According to rev-vdW-DF2, Mg$_{3}$RuPd$_{2}$InPb$_{2}$ (space group Amm2) (remark: doubtful: it includes the strain energy of another functional's geometry) has an E$_{form}$ of -0.24 eV/atom. According to r2SCAN, La$_{4}$RuNi$_{3}$ intermetallic (space group Pmm2) (remark: doubtful: it relaxed to a cell whose proportions differ from the given one's by over 8%) has a lowest zone-center optical phonon frequency (negative if imaginary) of 30.81 cm⁻¹. According to HSE03+SOC, Au3Ni4In2 (space group C2/m) has a calculated electronic band gap of 0.00 eV. According to r2SCAN, RuCu$_{3}$Al$_{8}$ intermetallic (space group C222) (+1.2% biaxial strain parallel to (010)) has a volume of 14.9 Å3/atom. At the GAM level, Ga2BN3 (space group Imm2) shows a lowest zone-center optical phonon frequency (negative if imaginary) of 168.5 cm⁻¹. At the HSE06 level, Pb$_{4}$GeSTe$_{4}$ (space group I4mm) (remark: doubtful: it includes the strain energy of another functional's geometry) shows an E$_{form}$ of -0.34 eV/atom. According to PBEsol+SOC, KPuCO$_{5}$ (space group P6$_{3}$/mmc) has a largest on-site spin moment of 2.975 Bohr magnetons and a maximum absolute site-resolved orbital moment m$_{orb}$ of 2.164 Bohr magnetons. At the ωB97X level, OsO4 (space group I-42m) (at 4 GPa) shows a calculated lowest direct band-gap energy E$_{dir}$ of 9.473 eV. At the TM level, UCuGa intermetallic (space group P6$_{3}$/mmc) shows an E$_{form}$ of -0.12 eV/atom. At the B3LYP level, Cu$_{2}$SiSe$_{3}$ (space group Cc) shows a calculated electronic band gap of 1.72 eV. According to rev-vdW-DF2, RuNiCu intermetallic (space group Imm2) (10 GPa) has a volume of 11.7 Å3/atom. According to r²SCAN+rVV10, niobium molybdenum rhenium telluride (Nb$_{2}$MoReTe$_{8}$) (space group P3m1) has a theoretical density of 7.712 g/cm3, a ⟨d$_{NN}$⟩ of 2.755 Å, a lattice parameter a of 3.646 Å, a length of lattice vector c of 27.84 Å and an average Te-site bond length (3 nearest neighbors) of 2.756 Å. At the r2SCAN level, SrLa$_{2}$S$_{2}$F$_{4}$ (space group I4/mmm) shows a hole effective mass (harmonic mean over directions) of 0.665 m0, an isotropic shear modulus μ (Hill approximation) of 47.65 GPa, an E$_{Hill}$ of 122.0 GPa, a stiffness matrix element C11 of 159.4 GPa and a stiffness matrix element C12 of 55.74 GPa. At the r2SCAN level, rubidium potassium sulfide (RbKS) (space group Pnma) shows a K$_{0}$ of 20 GPa. At the MACE-MPA-0 (machine-learned potential) level, Ag$_{8}$Pb intermetallic (space group I4/mmm) (remark: without LO-TO splitting) shows a highest Γ-point phonon frequency of 126 cm⁻¹. At the r²SCAN+D3(BJ) level, COSe (space group R3m) (remark: doubtful) shows an average electron effective mass of 1.51 m0.